Relaxed structures from a DFT study of Ni on Cu's site at the 1/2⟨110⟩ 60° dislocation in Cu (Fm-3m)

They can include metastable forms and reference structures, such as a clean host or a free molecule. Learned potentials proposed many of the starting structures, and made any amorphous part.

The defect in the dipole's cell (Cu629Ni), relaxed in PBEsol with the first 423 atoms held:
630
Lattice="38.3183 0 -0.6299 1.134 24.7042 0.6525 0 0 7.559" pbc="T T T"
Cu 37.302 9.267 -0.253
Cu 34.447 11.239 -0.177
Cu 31.819 0.883 -0.057
Cu 25.798 4.902 -0.086
Cu 21.376 4.965 -0.121
Cu 16.905 5.121 -0.135
Cu 22.924 6.986 -0.073
Cu 27.272 6.958 -0.053
Cu 31.613 7.018 -0.056
Cu 18.603 7.118 -0.092
Cu 35.933 7.139 -0.117
Cu 33.022 9.123 -0.106
Cu 30.176 11.139 -0.064
Cu 36.321 1.027 0.007
Cu 33.232 2.956 -0.027
Cu 37.722 3.107 0.033
Cu 30.205 4.933 -0.049
Cu 34.618 5.036 -0.019
Cu 24.434 9.028 -0.037
Cu 28.729 9.04 -0.048
Cu 20.152 9.137 -0.045
Cu 1.882 7.311 0.271
Cu 34.638 21.572 0.59
Cu 36.044 23.65 0.636
Cu 2.519 1.179 0.718
Cu 0.779 5.183 0.729
Cu 37.773 19.651 0.664
Cu 39.147 21.733 0.676
Cu 3.948 3.23 0.837
Cu 36.519 17.538 0.844
Cu 7.054 1.239 0.867
Cu 38.01 13.446 0.908
Cu 11.574 1.232 0.953
Cu 8.514 3.272 1.002
Cu 5.376 5.264 1.049
Cu 36.582 11.314 0.997
Cu 35.155 15.408 1.004
Cu 13.071 3.241 1.051
Cu 19.151 5.034 1.129
Cu 14.624 5.216 1.125
Cu 9.965 5.306 1.124
Cu 38.073 7.225 1.056
Cu 35.164 9.186 1.094
Cu 33.741 13.292 1.095
Cu 34.068 0.947 1.237
Cu 31.001 2.902 1.207
Cu 23.59 4.921 1.154
Cu 28.002 4.907 1.194
Cu 32.408 4.977 1.225
Cu 20.756 7.04 1.176
Cu 25.098 6.959 1.198
Cu 29.444 6.98 1.209
Cu 33.777 7.071 1.185
Cu 16.478 7.215 1.163
Cu 8.213 7.37 1.197
Cu 12.332 7.409 1.169
Cu 26.582 9.021 1.222
Cu 22.288 9.067 1.22
Cu 30.876 9.075 1.191
Cu 18.027 9.23 1.212
Cu 13.807 9.441 1.219
Cu 9.595 9.493 1.25
Cu 32.311 11.181 1.15
Cu 35.471 3.026 1.258
Cu 36.843 5.107 1.274
Cu 5.38 9.435 1.33
Cu 6.79 11.538 1.327
Cu 15.279 11.455 1.26
Cu 11.032 11.574 1.276
Cu 8.23 13.638 1.325
Cu 12.496 13.624 1.302
Cu 9.696 15.72 1.333
Cu 13.987 15.659 1.337
Cu 6.839 17.767 1.347
Cu 3.883 19.775 1.335
Cu 2.234 23.81 1.326
Cu 4.005 7.338 1.35
Cu 2.533 11.462 1.442
Cu 3.964 13.57 1.393
Cu 1.111 15.571 1.445
Cu 5.401 15.675 1.358
Cu 2.503 17.683 1.365
Cu 11.186 17.778 1.36
Cu 8.288 19.837 1.367
Cu 12.703 19.811 1.406
Cu 5.296 21.849 1.355
Cu 9.753 21.882 1.421
Cu 6.732 23.905 1.412
Cu 1.119 9.351 1.524
Cu 14.21 21.822 1.469
Cu 11.227 23.913 1.505
Cu 0.26 1.11 1.93
Cu 35.528 19.575 1.856
Cu 36.899 21.653 1.904
Cu 33.785 23.576 1.852
Cu 38.3 23.733 1.927
Cu 1.669 3.186 1.986
Cu 38.663 17.619 2.031
Cu 4.785 1.219 2.052
Cu 9.318 1.248 2.18
Cu 13.827 1.177 2.232
Cu 6.231 3.251 2.2
Cu 3.078 5.236 2.17
Cu 38.716 11.397 2.162
Cu 37.29 15.494 2.156
Cu 34.39 17.446 2.242
Cu 15.343 3.156 2.32
Cu 10.794 3.279 2.294
Cu 37.302 9.267 2.267
Cu 34.447 11.239 2.343
Cu 35.876 13.363 2.262
Cu 25.798 4.902 2.434
Cu 21.376 4.965 2.399
Cu 16.905 5.121 2.384
Cu 7.662 5.286 2.365
Cu 12.299 5.29 2.387
Cu 22.924 6.986 2.447
Cu 18.603 7.118 2.427
Cu 35.933 7.139 2.403
Cu 14.389 7.326 2.424
Cu 10.282 7.41 2.438
Cu 33.022 9.123 2.414
Cu 31.819 0.883 2.463
Cu 36.321 1.027 2.526
Cu 33.232 2.956 2.492
Cu 30.205 4.933 2.47
Cu 34.618 5.036 2.501
Cu 27.272 6.958 2.466
Cu 31.613 7.018 2.463
Cu 6.117 7.343 2.503
Cu 24.434 9.028 2.483
Cu 28.729 9.04 2.472
Cu 20.152 9.137 2.475
Cu 15.915 9.339 2.473
Cu 7.49 9.461 2.54
Cu 11.7 9.499 2.49
Cu 30.176 11.139 2.456
Cu 17.398 11.351 2.517
Cu 13.156 11.537 2.525
Cu 37.722 3.107 2.552
Cu 4.665 11.505 2.634
Cu 8.911 11.566 2.556
Cu 6.098 13.609 2.611
Cu 10.362 13.648 2.569
Cu 14.627 13.561 2.56
Cu 7.548 15.706 2.6
Cu 11.843 15.705 2.593
Cu 4.669 17.732 2.61
Cu 13.359 17.744 2.632
Cu 9.011 17.784 2.611
Cu 1.675 19.72 2.579
Cu 6.086 19.815 2.609
Cu 10.493 19.836 2.647
Cu 3.066 21.799 2.589
Cu 7.524 21.876 2.647
Cu 4.482 23.87 2.623
Cu 3.256 9.406 2.669
Cu 1.828 13.517 2.715
Cu 3.254 15.63 2.651
Cu 11.98 21.866 2.709
Cu 8.982 23.918 2.724
Cu 1.882 7.311 2.79
Cu 13.468 23.881 2.791
Cu 34.638 21.572 3.11
Cu 2.519 1.179 3.238
Cu 0.779 5.183 3.249
Cu 37.773 19.651 3.183
Cu 39.147 21.733 3.195
Cu 36.044 23.65 3.156
Cu 7.054 1.239 3.387
Cu 3.948 3.23 3.357
Cu 38.01 13.446 3.427
Cu 36.519 17.538 3.364
Cu 11.574 1.232 3.472
Cu 8.514 3.272 3.521
Cu 36.582 11.314 3.517
Cu 35.155 15.408 3.524
Cu 13.071 3.241 3.571
Cu 19.151 5.034 3.649
Cu 14.624 5.216 3.644
Cu 5.376 5.264 3.569
Cu 9.965 5.306 3.644
Cu 38.073 7.225 3.576
Cu 35.164 9.186 3.614
Cu 33.741 13.292 3.615
Cu 31.001 2.902 3.727
Cu 23.59 4.921 3.674
Cu 28.002 4.907 3.713
Cu 32.408 4.977 3.744
Cu 20.756 7.04 3.696
Cu 25.098 6.959 3.718
Cu 29.444 6.98 3.729
Cu 33.777 7.071 3.705
Cu 16.478 7.215 3.683
Cu 8.213 7.37 3.717
Cu 12.332 7.409 3.689
Cu 26.582 9.021 3.741
Cu 22.288 9.067 3.739
Cu 30.876 9.075 3.711
Cu 18.027 9.23 3.732
Cu 13.807 9.441 3.739
Cu 32.311 11.181 3.669
Cu 34.068 0.947 3.757
Cu 35.471 3.026 3.777
Cu 36.843 5.107 3.793
Cu 5.38 9.435 3.849
Cu 9.595 9.493 3.769
Cu 6.79 11.538 3.847
Cu 15.279 11.455 3.779
Cu 11.032 11.574 3.796
Cu 8.23 13.638 3.844
Cu 12.496 13.624 3.822
Cu 2.234 23.81 3.846
Cu 4.005 7.338 3.87
Cu 3.964 13.57 3.913
Cu 5.401 15.675 3.878
Cu 9.696 15.72 3.853
Cu 13.987 15.659 3.857
Cu 2.503 17.683 3.885
Cu 6.839 17.767 3.866
Cu 11.186 17.778 3.88
Cu 3.883 19.775 3.854
Cu 8.288 19.837 3.887
Cu 12.703 19.811 3.925
Cu 5.296 21.849 3.875
Cu 9.753 21.882 3.941
Cu 6.732 23.905 3.932
Cu 1.119 9.351 4.043
Cu 2.533 11.462 3.961
Cu 1.111 15.571 3.965
Cu 14.21 21.822 3.989
Cu 11.227 23.913 4.024
Cu 0.26 1.11 4.449
Cu 35.528 19.575 4.376
Cu 36.899 21.653 4.424
Cu 33.785 23.576 4.372
Cu 38.3 23.733 4.447
Cu 1.669 3.186 4.505
Cu 38.663 17.619 4.55
Cu 4.785 1.219 4.571
Cu 9.318 1.248 4.7
Cu 6.231 3.251 4.719
Cu 3.078 5.236 4.69
Cu 38.716 11.397 4.681
Cu 37.29 15.494 4.676
Cu 13.827 1.177 4.751
Cu 15.343 3.156 4.84
Cu 10.794 3.279 4.814
Cu 37.302 9.267 4.786
Cu 35.876 13.363 4.781
Cu 34.39 17.446 4.762
Cu 21.376 4.965 4.919
Cu 16.905 5.121 4.904
Cu 7.662 5.286 4.885
Cu 12.299 5.29 4.907
Cu 18.603 7.118 4.947
Cu 35.933 7.139 4.922
Cu 14.389 7.326 4.943
Cu 33.022 9.123 4.934
Cu 34.447 11.239 4.862
Cu 31.819 0.883 4.982
Cu 36.321 1.027 5.046
Cu 33.232 2.956 5.012
Cu 25.798 4.902 4.953
Cu 30.205 4.933 4.99
Cu 34.618 5.036 5.02
Cu 22.924 6.986 4.966
Cu 27.272 6.958 4.986
Cu 31.613 7.018 4.983
Cu 6.117 7.343 5.022
Cu 10.282 7.41 4.958
Cu 24.434 9.028 5.003
Cu 28.729 9.04 4.992
Cu 20.152 9.137 4.994
Cu 15.915 9.339 4.992
Cu 11.7 9.499 5.01
Cu 30.176 11.139 4.975
Cu 17.398 11.351 5.037
Cu 13.156 11.537 5.045
Cu 37.722 3.107 5.072
Cu 7.49 9.461 5.06
Cu 8.911 11.566 5.076
Cu 6.098 13.609 5.131
Cu 10.362 13.648 5.089
Cu 14.627 13.561 5.08
Cu 7.548 15.706 5.12
Cu 11.843 15.705 5.113
Cu 4.669 17.732 5.129
Cu 9.011 17.784 5.13
Cu 1.675 19.72 5.099
Cu 6.086 19.815 5.129
Cu 3.066 21.799 5.109
Cu 4.482 23.87 5.142
Cu 3.256 9.406 5.188
Cu 4.665 11.505 5.153
Cu 1.828 13.517 5.234
Cu 3.254 15.63 5.17
Cu 13.359 17.744 5.151
Cu 10.493 19.836 5.167
Cu 7.524 21.876 5.167
Cu 11.98 21.866 5.229
Cu 8.982 23.918 5.244
Cu 1.882 7.311 5.31
Cu 13.468 23.881 5.311
Cu 34.638 21.571 5.63
Cu 37.773 19.651 5.703
Cu 39.147 21.733 5.715
Cu 36.044 23.65 5.675
Cu 2.519 1.179 5.758
Cu 0.779 5.183 5.768
Cu 7.054 1.239 5.907
Cu 3.948 3.23 5.877
Cu 38.01 13.446 5.947
Cu 36.519 17.538 5.883
Cu 11.574 1.232 5.992
Cu 8.514 3.272 6.041
Cu 36.582 11.314 6.036
Cu 35.155 15.408 6.043
Cu 13.071 3.241 6.09
Cu 5.376 5.264 6.088
Cu 38.073 7.225 6.096
Cu 35.164 9.186 6.133
Cu 33.741 13.292 6.134
Cu 31.001 2.902 6.247
Cu 23.59 4.921 6.194
Cu 28.002 4.907 6.233
Cu 19.151 5.034 6.168
Cu 14.624 5.216 6.164
Cu 9.965 5.306 6.164
Cu 20.756 7.04 6.215
Cu 25.098 6.959 6.237
Cu 29.444 6.98 6.249
Cu 33.777 7.071 6.224
Cu 16.478 7.215 6.202
Cu 8.213 7.37 6.236
Cu 12.332 7.409 6.209
Cu 30.876 9.075 6.231
Cu 32.311 11.181 6.189
Cu 34.068 0.947 6.277
Cu 35.471 3.026 6.297
Cu 32.408 4.977 6.264
Cu 36.843 5.107 6.313
Cu 26.582 9.021 6.261
Cu 22.288 9.067 6.259
Cu 18.027 9.23 6.251
Cu 13.807 9.441 6.258
Cu 9.595 9.493 6.289
Cu 15.279 11.455 6.299
Cu 11.032 11.574 6.316
Cu 12.496 13.624 6.342
Cu 4.005 7.338 6.389
Cu 5.38 9.435 6.369
Cu 6.79 11.538 6.367
Cu 3.964 13.57 6.433
Cu 8.23 13.638 6.364
Cu 5.401 15.675 6.397
Cu 9.696 15.72 6.373
Cu 13.987 15.659 6.377
Cu 2.503 17.683 6.404
Cu 6.839 17.767 6.386
Cu 11.186 17.778 6.4
Cu 3.883 19.775 6.374
Cu 8.288 19.837 6.406
Cu 12.703 19.811 6.445
Cu 5.296 21.849 6.395
Cu 2.234 23.81 6.365
Cu 2.533 11.462 6.481
Cu 1.111 15.571 6.484
Cu 14.21 21.822 6.509
Cu 9.753 21.882 6.461
Cu 6.732 23.905 6.452
Cu 11.227 23.913 6.544
Cu 1.119 9.351 6.563
Cu 35.528 19.575 6.895
Cu 36.899 21.653 6.944
Cu 33.785 23.576 6.892
Cu 0.26 1.11 6.969
Cu 1.669 3.186 7.025
Cu 38.3 23.733 6.966
Cu 4.785 1.219 7.091
Cu 38.663 17.619 7.07
Cu 9.318 1.248 7.22
Cu 6.231 3.251 7.239
Cu 3.078 5.236 7.209
Cu 38.716 11.397 7.201
Cu 37.29 15.494 7.196
Cu 13.827 1.177 7.271
Cu 10.794 3.279 7.334
Cu 35.876 13.363 7.301
Cu 34.39 17.446 7.281
Cu 15.343 3.156 7.359
Cu 7.662 5.286 7.405
Cu 12.299 5.29 7.426
Cu 6.117 7.343 7.542
Cu 14.389 7.326 7.463
Cu 10.282 7.41 7.478
Cu 15.915 9.339 7.512
Cu 11.7 9.499 7.53
Cu 7.49 9.461 7.58
Cu 17.398 11.351 7.556
Cu 13.156 11.537 7.565
Cu 8.911 11.566 7.595
Cu 10.362 13.648 7.61
Cu 14.627 13.561 7.599
Cu 7.548 15.706 7.64
Cu 11.843 15.705 7.633
Cu 4.669 17.732 7.649
Cu 1.675 19.72 7.619
Cu 6.086 19.815 7.648
Cu 3.066 21.799 7.628
Cu 3.256 9.406 7.708
Cu 4.665 11.505 7.673
Cu 6.098 13.609 7.651
Cu 3.254 15.63 7.69
Cu 13.359 17.744 7.671
Cu 9.011 17.784 7.651
Cu 10.493 19.836 7.686
Cu 7.524 21.876 7.688
Cu 11.98 21.866 7.75
Cu 4.482 23.87 7.662
Cu 1.828 13.517 7.754
Cu 8.982 23.918 7.763
Cu 13.468 23.881 7.83
Cu 18.339 0.991 -0.263
Cu 22.832 0.848 -0.231
Cu 27.319 0.822 -0.157
Cu 19.852 2.969 -0.184
Cu 24.317 2.868 -0.147
Cu 28.772 2.868 -0.083
Cu 31.608 13.244 -0.091
Cu 25.911 11.092 -0.016
Cu 21.646 11.162 -0.004
Cu 23.116 13.193 0.029
Cu 27.36 13.18 -0.005
Cu 28.777 15.287 0.007
Cu 30.149 17.401 0.037
Cu 24.567 15.245 0.063
Cu 20.356 15.378 0.083
Cu 25.972 17.343 0.117
Cu 21.874 17.397 0.132
Ni 24.019 19.438 0.168
Cu 28.641 19.458 0.2
Cu 25.502 21.45 0.265
Cu 22.477 23.544 0.327
Cu 33.239 19.514 0.435
Cu 30.074 21.492 0.377
Cu 26.983 23.488 0.385
Cu 31.52 23.527 0.524
Cu 20.59 0.905 1.01
Cu 16.084 1.088 0.985
Cu 25.073 0.823 1.059
Cu 22.088 2.905 1.09
Cu 26.544 2.857 1.143
Cu 17.604 3.057 1.067
Cu 29.569 0.841 1.156
Cu 28.044 11.108 1.226
Cu 29.481 13.21 1.22
Cu 30.89 15.312 1.212
Cu 32.264 17.404 1.169
Cu 23.778 11.108 1.253
Cu 19.519 11.247 1.256
Cu 25.239 13.168 1.276
Cu 20.993 13.263 1.295
Cu 16.752 13.47 1.3
Cu 22.462 15.284 1.336
Cu 26.671 15.255 1.301
Cu 18.243 15.485 1.344
Cu 23.924 17.338 1.383
Cu 28.048 17.378 1.353
Cu 19.791 17.498 1.393
Cu 15.526 17.684 1.383
Cu 26.329 19.437 1.43
Cu 21.714 19.504 1.426
Cu 17.151 19.686 1.428
Cu 30.933 19.482 1.531
Cu 23.244 21.478 1.5
Cu 18.703 21.657 1.489
Cu 15.713 23.815 1.549
Cu 27.79 21.47 1.565
Cu 24.73 23.5 1.608
Cu 20.222 23.627 1.572
Cu 32.36 21.516 1.749
Cu 29.25 23.504 1.705
Cu 22.832 0.848 2.289
Cu 18.34 0.99 2.256
Cu 19.852 2.97 2.336
Cu 27.319 0.822 2.363
Cu 24.317 2.868 2.372
Cu 28.772 2.868 2.437
Cu 31.608 13.244 2.428
Cu 33.018 15.345 2.383
Cu 25.911 11.093 2.504
Cu 21.646 11.161 2.515
Cu 23.116 13.192 2.549
Cu 27.36 13.181 2.514
Cu 28.777 15.287 2.527
Cu 18.873 13.364 2.558
Cu 24.566 15.243 2.582
Cu 20.354 15.376 2.602
Cu 16.122 15.583 2.602
Cu 25.974 17.34 2.636
Cu 30.149 17.401 2.557
Cu 21.871 17.39 2.651
Cu 17.674 17.601 2.651
Cu 24.022 19.442 2.68
Cu 28.64 19.459 2.718
Cu 19.409 19.596 2.689
Cu 14.921 19.761 2.68
Cu 16.451 21.75 2.741
Cu 25.513 21.459 2.786
Cu 20.968 21.56 2.755
Cu 22.479 23.543 2.846
Cu 17.966 23.724 2.821
Cu 30.075 21.493 2.896
Cu 26.986 23.492 2.905
Cu 33.238 19.514 2.955
Cu 31.521 23.528 3.044
Cu 20.59 0.905 3.53
Cu 16.084 1.088 3.505
Cu 25.074 0.824 3.578
Cu 22.088 2.904 3.61
Cu 17.605 3.057 3.586
Cu 29.57 0.841 3.676
Cu 26.545 2.857 3.662
Cu 28.043 11.108 3.746
Cu 29.481 13.21 3.74
Cu 30.89 15.312 3.731
Cu 32.264 17.404 3.689
Cu 23.778 11.107 3.772
Cu 19.519 11.247 3.776
Cu 25.239 13.167 3.796
Cu 20.993 13.264 3.815
Cu 16.753 13.47 3.82
Cu 26.67 15.256 3.821
Cu 22.461 15.283 3.855
Cu 18.244 15.485 3.864
Cu 23.922 17.33 3.906
Cu 28.048 17.379 3.873
Cu 19.793 17.499 3.913
Cu 15.525 17.684 3.902
Cu 21.694 19.501 3.949
Cu 17.153 19.686 3.948
Cu 26.346 19.438 3.955
Cu 23.239 21.482 4.026
Cu 18.702 21.658 4.01
Cu 30.93 19.482 4.051
Cu 27.793 21.472 4.084
Cu 24.73 23.5 4.127
Cu 20.222 23.627 4.092
Cu 15.713 23.815 4.068
Cu 29.252 23.505 4.224
Cu 32.361 21.516 4.269
Cu 22.833 0.847 4.808
Cu 18.34 0.99 4.776
Cu 27.32 0.823 4.883
Cu 24.317 2.868 4.892
Cu 19.852 2.969 4.855
Cu 31.608 13.244 4.948
Cu 33.018 15.345 4.902
Cu 28.773 2.868 4.956
Cu 25.911 11.092 5.024
Cu 21.646 11.161 5.035
Cu 27.359 13.181 5.034
Cu 28.777 15.287 5.046
Cu 23.116 13.192 5.068
Cu 18.873 13.364 5.078
Cu 24.566 15.243 5.103
Cu 20.354 15.376 5.122
Cu 16.122 15.583 5.122
Cu 30.149 17.401 5.076
Cu 25.974 17.339 5.156
Cu 21.871 17.391 5.172
Cu 17.674 17.601 5.169
Cu 24.022 19.444 5.216
Cu 28.639 19.459 5.241
Cu 19.408 19.596 5.213
Cu 14.921 19.761 5.199
Cu 25.513 21.46 5.304
Cu 20.968 21.559 5.277
Cu 16.451 21.75 5.262
Cu 17.965 23.724 5.34
Cu 30.074 21.492 5.416
Cu 22.478 23.542 5.367
Cu 26.986 23.492 5.425
Cu 33.237 19.514 5.474
Cu 31.521 23.527 5.563
Cu 20.59 0.905 6.049
Cu 16.084 1.088 6.025
Cu 25.074 0.822 6.098
Cu 22.088 2.904 6.129
Cu 17.604 3.058 6.106
Cu 29.569 0.841 6.196
Cu 26.544 2.857 6.182
Cu 32.264 17.404 6.208
Cu 23.778 11.108 6.292
Cu 28.043 11.108 6.265
Cu 19.519 11.247 6.296
Cu 25.239 13.167 6.316
Cu 29.481 13.21 6.259
Cu 20.993 13.264 6.335
Cu 16.752 13.47 6.339
Cu 26.671 15.255 6.342
Cu 30.89 15.312 6.251
Cu 22.462 15.284 6.375
Cu 18.243 15.485 6.384
Cu 23.924 17.338 6.43
Cu 28.048 17.378 6.393
Cu 19.792 17.498 6.433
Cu 15.526 17.684 6.422
Cu 26.328 19.438 6.48
Cu 21.714 19.504 6.472
Cu 17.151 19.686 6.468
Cu 18.703 21.657 6.53
Cu 30.932 19.482 6.57
Cu 23.245 21.477 6.551
Cu 27.789 21.469 6.605
Cu 24.73 23.499 6.647
Cu 20.222 23.627 6.612
Cu 15.713 23.815 6.588
Cu 29.25 23.503 6.744
Cu 32.36 21.516 6.788
Cu 33.018 15.345 7.422
Cu 18.873 13.365 7.598
Cu 16.122 15.583 7.642
Cu 17.674 17.601 7.689
Cu 19.41 19.595 7.73
Cu 14.92 19.761 7.719
Cu 20.968 21.56 7.795
Cu 16.45 21.75 7.781
Cu 17.965 23.724 7.86
